DFT results

| crystal | space group | case | method | remark | result | experiment |
|---|---|---|---|---|---|---|
| Ti2WRu | P4/mmm | (110) surface, 8.7 Å film | hybrid DFT (HSE06) | - | density of states within about 0.2 eV of the Fermi level 0.892 states/eV per atom | - |
| indium gallium zinc oxide (InGaZnO4) | No. 160 | (11-20) facet, d_slab = 8.3 Å | DFT (r2SCAN) | - | surface energy 1.25 J/m² | - |
| Zr2HfS4Se2 | No. 156 | substitutional vanadium impurity at the Hf site, sublattice concentration 1/4 | r²SCAN+D3(BJ)-ATM | - | substitution energy 2.81 eV | - |
| TeBr4 | C2/c | neutral Br vacancy (1-fold site), 30-atom cell | HSE06+D3(BJ) | doubtful | calculated widest gap near the Fermi level 1.420 eV | - |
| lithium yttrium tetrafluoride (LiYF4) | No. 88 | - | DFT-PBEsol | - | static dielectric constant 8.1 | - |
| Cu15Ni4Rh | No. 123 | - | hybrid DFT (HSE06) | - | formation energy 0.06 eV per atom | - |
| Sn3Au6Pd7 | No. 123 | - | DFT (LDA) | - | density of states within about 0.4 eV of the Fermi level 0.362 states/eV per atom | - |
| CsRb3Pd2H4 | Amm2 | - | N12 | - | volume 24.7 Å³ per atom | - |
| Rh4CoGa5 | P4/mmm | (110) surface, 4.2 Å film | DFT (r2SCAN) | - | density of states within about 0.2 eV of the Fermi level 0.581 states/eV per atom; spin polarisation near the Fermi level 0.74 %; largest spin moment on one atom 1.670 μB | - |
| Ag4CuIn | Amm2 | - | PET-MAD-S 1.6 (machine-learned potential) | without LO-TO splitting | highest zone-center phonon frequency 172 cm⁻¹ | - |
| Cu4Ni | No. 87 | - | hybrid DFT (HSE06) | - | calculated band gap 0.00 eV | Cu0.8Ni0.2 (alloy): band gap 0 eV (metallic, no gap) |
| InNi2La | No. 51 | substitutional Mg impurity at the In site (Mg_In), sublattice concentration 1/8 | HISS | - | density of states within about 0.4 eV of the Fermi level 0.382 states/eV per atom | - |
| PrKS2 | No. 166 | substitutional Bi impurity at the Pr site (Bi_Pr), sublattice concentration 1/7 | DFT-PBEsol | - | density of states within about 0.4 eV of the Fermi level 1.189 states/eV per atom; spin polarisation near the Fermi level 99.99 %; net spin moment of the cell 12 μB; largest spin moment on one atom 1.979 μB | - |
| ScOBr | - | sheet | TASK | - | ionization potential 7.86 eV | - |
| Mg3CdZn4S8 | P3m1 | Bi substituting for Mg (site 1 of 3), 1 in 9 | optB86b-vdW | doubtful: it includes the strain energy of another functional's geometry | substitution energy 4.10 eV | - |
| Al4InAsSb4 | No. 160 | neutral Al antisite on the As site (Al_As), 70-atom host supercell, chemical potentials taken from the elemental phases | DFT-PBEsol | doubtful | formation energy 2.37 eV | - |